Task: estimate the r2SCAN+D4 result for A15 IrTi3 in Pm-3n.
Answer: spin moment of Ti 0.34 μB